According to DFT (r2SCAN), Ca₃Cd₈Pt₄ (Fm3̄m, no. 225) has a net magnetic moment μ of 0.00 Bohr magnetons per atom.
At the DFT (r2SCAN) level, GeOs (P2₁3, no. 198) shows a net magnetic moment μ of 0.00 Bohr magnetons per atom.
At the DFT (r2SCAN) level, CsLuMgTe₃ (Cmcm, no. 63) shows a net magnetic moment μ of 0.00 Bohr magnetons per atom.
According to DFT (r2SCAN), C₂Co₃Cr₃Ta₆ (Imm2, no. 44) has a net magnetic moment μ of 0.36 Bohr magnetons per atom.
At the DFT (r2SCAN) level, Ti5Nb2O14 (Cmmm) shows a net magnetic moment μ of 0.09 Bohr magnetons per atom.
According to DFT (r2SCAN), NbSi7O16 (P1) (remark: the magnetic order is undecided) has a net magnetic moment μ of 0.04 Bohr magnetons per atom.
According to DFT (r2SCAN), Al₄Dy₂PtSi₂ (I4/mmm, no. 139) (remark: 4f moments left out) has a net magnetic moment μ of 0.00 Bohr magnetons per atom.
At the DFT (r2SCAN) level, Pt₃S₈Ta₂ (Pbam, no. 55) shows a net magnetic moment μ of 0.00 Bohr magnetons per atom.
According to hybrid DFT (HSE06), In2(CN2)3 (R-3c) has a net magnetic moment μ of 0.00 Bohr magnetons per atom.
According to r2SCAN+D4, S₅Sb₂Te (Cmcm, no. 63) has a net magnetic moment μ of 0.00 Bohr magnetons per atom.
According to DFT (r2SCAN), PuIrGe2 (Immm) has a net magnetic moment μ of 0.00 Bohr magnetons per atom.
According to DFT (r2SCAN), Lu6WBi2 (P-62m) has a net magnetic moment μ of 0.00 Bohr magnetons per atom.